First-principles data

compound & symmetry & system & method & specific surface energy [J/m^2] \\
\hline
Ca2ScPt7As3 & I-4m2 & (118) surface & r2SCAN & 1.19 \\
In5Hg4Se & R-3m & (1 1 1) facet & r2SCAN+rVV10 & 0.54 \\